gaseous IrCp(CO)(CNMe), name: carbonyl(cyclopentadienyl)(methyl isocyanide)iridium by binary-encounter-Bethe (BEB) theory on Hartree-Fock orbitals with an ωB97M-V threshold (remark: not checked against measurements; Hartree-Fock's electronic state may differ from DFT's) → total electron ionization cross section at 50 eV 23.9 Å², total electron ionization cross section at 70 eV 25.4 Å², total electron ionization cross section at 100 eV 25.0 Å², total electron ionization cross section at 200 eV 20.2 Å², total electron ionization cross section at 500 eV 12.0 Å², total electron ionization cross section at 1000 eV 7.35 Å²
wurtzite aluminum nitride, C_N-Ge_Al associate, charge 0, atom: Al with 3 N at 1.90 to 1.91 Å and 1 C at 1.92 Å, 1.9 Å from the defect by r²SCAN → net Bader charge on Al in the ground state 2.39 e, Bader charge difference Δq of Al (defective minus pristine crystal) -0.02 e
(Ta + N)-doped rutile TiO₂ (16-f.u. cell, 1 Ti replaced with Ta, 1 O replaced with N), most stable configuration found, fully relaxed cell, monoclinic Cm, parent rutile axes with a ≤ b, monodomain, constant strain, T = 0 K by PBEsol (remark: the same calculation in r2SCAN+rVV10 missed its lab check; functionals disagree on how polar it is; the cell is polar, so this may be a frozen ferroelectric's response; undoped rutile TiO2 comes out much too soft) → differential permittivity along c averaged over fields from −1 to +1 MV/cm 349, induced dipole moment per unit volume at 1 MV/cm along +c or −c, whichever is dielectrically stiffer 28.84 μC/cm², stored energy density at 1 MV/cm along c (stiffer field polarity) 10.74 J/cm³, ΔPc at 1 MV/cm (E ∥ c, softer sense) 32.72 μC/cm², c-axis energy storage density (ESD) at 1 MV/cm for the softer polarity 11.28 J/cm³
H_O in a-InGaO (In:Ga = 1:2), mean over sites, Fermi level at the conduction band minimum, against ½O₂ and ½H₂ by HSE06 (remark: a learned potential made the glass; not checked against measurements) → energy of formation for charge state +1 3.43 eV
AlMe2Cl adsorbed on α-quartz SiO2(10-10) with 7.6 vicinal silanols per nm², undissociated, 0.76 molecules/nm² by r2SCAN+rVV10 → shortest Al_ads–O_surf bond distance 1.92 angstrom, shortest H-bond distance r(H···Cl), surface O-H donor 2.08 angstrom, maximum change in Al–Cl bond length upon adsorption 0.087 angstrom, maximum change in Al–C bond length upon adsorption 0.026 angstrom
Si₂₂C₂₂O₃₃H₆₆ model of organosilicate glass (SiCOH) with a methyl-to-silicon ratio of 1, one HCl molecule by transition-state theory on rev-vdW-DF2 on r2SCAN+rVV10 geometries (remark: not checked against measurements; the glass is a bond-switching model; may hold only below about 10^5 Pa; uncertain by an order of magnitude or more; a real film may be far more permeable; in some cells a lower path may be missing, or the top is approximate, as no saddle converged, or one of the path's saddles is unconfirmed, so the barrier may be too low) → dilute-gas permeability at 25 °C (log10 of the value in mol/(m s Pa), median of 5 cells) -17.1
an O vacancy near the interface of orthorhombic Hf0.5Zr0.5O2(100) on amorphous SiO2, 0.7 Å into the orthorhombic Hf0.5Zr0.5O2 from interface 1, at a site bonded to 1 Hf + 1 Zr by HISS (remark: one site in one model; shallow levels aren't counted) → stable charge state with the Fermi level at the VBM of orthorhombic Hf₀.₅Zr₀.₅O₂ 2 e, most stable charge state for EF at the conduction band minimum of orthorhombic Hf₀.₅Zr₀.₅O₂ 0.00 e
CH3C(CH2)(CH3)NH2 adsorbed on Ir(111) by r2SCAN+rVV10//rev-vdW-DF2 (remark: the same calculation in rev-vdW-DF2 missed its lab check) → formation energy relative to CH₄(g), NH₃(g) and H₂(g) 1.37 eV
gas-phase reaction IrCl3 + NH3 → IrCl2(NH2) + HCl by r2SCAN-D4//PBE0-D3(BJ) (remark: not checked against measurements; the products need a change of spin; the barrier from the reactants' complex may be much higher) → single-step enthalpy of the transition state relative to separated reactants at 298 K 4.0 kJ/mol
amorphous In-Ga-O with In:Ga = 1:1, O atom (bonded to 1 In and 2 Ga; 3.87 Å from the defect) at an O vacancy holding one H (charge +1; as H on metal; the missing O was bonded to 1 In and 2 Ga; nearest metals Ga at 1.8 Å, Ga at 2.2 Å, In at 2.5 Å, Ga at 2.8 Å and In at 3.6 Å) by LAK on r2SCAN geometries (remark: such values missed their lab check; a learned potential made the glass) → ¹⁷O QCC (C_Q) 3.87 MHz
surface reaction MoCl₄_ads → MoCl₃_ads + Cl_ads on Mo(110) with 5.3 × 10¹⁴ cm⁻² of preadsorbed Cl, simulation cell of 1.12 nm² in the surface plane by rev-vdW-DF2 (remark: the layer rearranges into a higher form than its reference, and a lower one may exist; further bonds break past the saddle) → TS Mo···Cl distance (bond cleavage) 3.03 angstrom, magnitude of the imaginary vibrational wavenumber at the saddle point, slab kept rigid 55 cm-1, net atomic Bader charges summed over the adsorbate in the transition state -1.34 e, zero-point energy correction to the forward activation energy -0.02 eV
symmetric (101)[010] tilt GB in CuAl₂ (θ phase) decorated with O interstitials, 4.34 solute atoms/nm² by LAK + Landauer transport (remark: the same calculation in r2SCAN missed its lab check on pure metals' clean boundaries; a lower structure of the clean boundary exists) → solute-induced increase in specific grain boundary resistance 0.355 fΩ m², ASR (area-specific resistance) 1.03 fΩ m², R̄ 49.7 %, G/A (Landauer) 0.4812 ×10¹⁵ S/m²